AgZnGaTe3 (Cm, monoclinic) | r2SCAN meta-GGA | high-frequency dielectric constant ε∞ (r2SCAN): 9.46
CdAs2 (I4122) | r2SCAN meta-GGA | high-frequency dielectric constant ε∞ (r2SCAN): 12.44; vs expt.: electronic permittivity 10 (high-frequency reflectivity)
Ca7SnGe16O40 (C2) | r2SCAN meta-GGA | high-frequency dielectric constant ε∞ (r2SCAN): 3.66
MgZn4Se5 (P3m1, trigonal) | r2SCAN meta-GGA | high-frequency dielectric constant ε∞ (r2SCAN): 5.86
Ca2Sb2S5 (P21/c, monoclinic) | r2SCAN meta-GGA | high-frequency dielectric constant ε∞ (r2SCAN): 6.90
YCuTeS (P21/c, monoclinic) | r2SCAN meta-GGA | high-frequency dielectric constant ε∞ (r2SCAN): 11.59
NaBa4Al2B8O18Br3 (P42nm, tetragonal) | r2SCAN meta-GGA | high-frequency dielectric constant ε∞ (r2SCAN): 2.90
forsterite (Mg2SiO4) (Pnma, orthorhombic) | r2SCAN meta-GGA | high-frequency dielectric constant ε∞ (r2SCAN): 2.72
RbNb3O8 (P21/m, monoclinic) | r2SCAN meta-GGA | high-frequency dielectric constant ε∞ (r2SCAN): 3.50
Mg3In2Se6 (R3) | r2SCAN meta-GGA | high-frequency dielectric constant ε∞ (r2SCAN): 5.33
TlTaWO6 (Ima2) | r2SCAN meta-GGA | high-frequency dielectric constant ε∞ (r2SCAN): 4.89
C3O2S2F4 (P21/c, monoclinic) | r2SCAN meta-GGA | high-frequency dielectric constant ε∞ (r2SCAN): 2.48
Ba2Zr3S8 (C2/m, monoclinic) | r2SCAN meta-GGA | high-frequency dielectric constant ε∞ (r2SCAN): 5.92
Li2HgSnSe4 (Pc) | r2SCAN meta-GGA | high-frequency dielectric constant ε∞ (r2SCAN): 5.95
LiNbO3-type MgSnO3 | r2SCAN meta-GGA | high-frequency dielectric constant ε∞ (r2SCAN): 3.74
CdZn2Te3 (Imm2, orthorhombic) | r2SCAN meta-GGA | high-frequency dielectric constant ε∞ (r2SCAN): 7.78
Rb3Ca2F7 (P42/mnm) | r2SCAN meta-GGA | high-frequency dielectric constant ε∞ (r2SCAN): 2.05
WTe4O5F20 (P-1, triclinic) | r2SCAN meta-GGA | high-frequency dielectric constant ε∞ (r2SCAN): 2.24
SiSe (Pmma, orthorhombic) | r2SCAN meta-GGA | high-frequency dielectric constant ε∞ (r2SCAN): 7.28
SiSeS (P21/c, monoclinic) | r2SCAN meta-GGA | high-frequency dielectric constant ε∞ (r2SCAN): 4.75
Mg2Al2Se5 (P-3m1, trigonal) | r2SCAN meta-GGA | high-frequency dielectric constant ε∞ (r2SCAN): 5.38
NaInSe2 (I-42d, tetragonal) | r2SCAN meta-GGA | high-frequency dielectric constant ε∞ (r2SCAN): 4.91
MgTa2O6 (P42/mnm) | r2SCAN meta-GGA | high-frequency dielectric constant ε∞ (r2SCAN): 4.69
Ba3V2O8 (R-3m) | r2SCAN meta-GGA | high-frequency dielectric constant ε∞ (r2SCAN): 3.68